DFT results

compound; space group; case; functional; r_min(Si–Ge), charge state q = 0 [angstrom]; off-centre displacement of the Si atom at charge 0 [angstrom]; r_min(Si–Ge), charge state q = -1 [angstrom]; off-centre displacement of the Si atom at charge -1 [angstrom]; r_min(Si–Ge), charge state q = -2 [angstrom]; off-centre displacement of the Si atom at charge -2 [angstrom]
Ge4SeS3; P-1; Si on Se's site, an ordered alloy; DFT-HSE06; 2.45; 0.26; 2.44; 0.11; 2.45; 0.07